In the lab, ZrN (Fm-3m) shows a band gap of 0 eV (NaCl type, a metal, no gap). Within r2SCAN, rock-salt ZrN (Fm-3m) is found to have a theoretical VBM–CBM gap of 0.00 eV.
K3P11 (No. 155) was studied in r2SCAN+rVV10, where its E_form equals -0.32 eV/atom.
Measurements on La2Be2O5 (C2/c) find a static permittivity of 25. La2Be2O5 (No. 15) was studied in r2SCAN, where its static k value equals 36.9.
Cd3SnSe5 (No. 21) was studied in r2SCAN+rVV10, where its D_calc equals 5.51 g cm⁻³, its energy relative to competing phases equals 16 meV/atom and its cohesive energy of the solid equals 2.95 eV/atom.
RbBF4 (No. 121) was studied in r2SCAN+rVV10, where its min ω_opt(Γ) equals 22 cm^-1 and its highest zone-centre phonon wavenumber with the longitudinal-optical (LO) correction equals 1130 cm^-1.
Cu2AgAu7AlO2 (No. 160) was studied in r2SCAN+rVV10, where its E_form equals -0.70 eV/atom.
Li4CN2F2 (No. 12) was studied in a learned potential, on a structure that the potential relaxed and DFT didn't, where its MLIP-relaxed volume (no DFT relaxation) equals 10.73 Å³/atom, its E_f (MLIP energy and geometry, not DFT-relaxed) equals -1.767 eV/atom and its machine-learned force field energy above the hull of competing phases (MLFF-optimised geometry, not optimised by DFT) equals 60 meV/atom.
Ta2C (No. 58) was studied in PBE, where its net magnetization equals 0.00 μ_B/atom.
Li2SrTa2O7 (No. 139) was studied in r2SCAN, where its net magnetization equals 0.00 μ_B/atom.
Within r2SCAN, ScRhPtZn (F-43m) is found to have a volume of 15.2 Å³/atom.
Within r2SCAN+rVV10, SnIBr (No. 62) is found to have an E_form of -0.67 eV/atom.
Within r2SCAN, ZrPd3 (Pm-3m) is found to have an electrical resistivity at 300 K of 17.3 uOhm cm.
Within r2SCAN, Pb2OF2 (No. 115) is found to have an E_form of -1.77 eV/atom.
In experiments on Mg2TiO4 (cubic, Fd-3m), the density is 3520 kg/m³. Mg2TiO4 (No. 62) was studied in r2SCAN, where its D_calc equals 3.41 g cm⁻³, its energy relative to competing phases equals 68 meV/atom and its cohesive energy of the solid equals 5.88 eV/atom.
Within r2SCAN+D4, Hg(SCN)2 (C2/m) is found to have a theoretical VBM–CBM gap of 2.61 eV.
TiTa3S8 (P-3m1) was studied in r2SCAN, where its E_form equals -1.27 eV/atom.